First-principles data

Calculations on a Cl atom (bonded to 2 Zr of the surface) of reacted SiH2Cl2 (split into ClH2Si (on O and Zr) and Cl (on Zr)) on bare (-111) surface of monoclinic ZrO2 (adsorbate coverage of 0.75 per nm²) with r2SCAN+rVV10 (remark: other products may be lower) yield a d_min(Cl_ads–Zr_surf) of 2.62 Å, a max. Cl-Zr bond length (adsorbate-substrate) of 3.13 Å and a height z (z = 0 at the top heavy atom of the adsorbate-free surface) of 0.9 Å.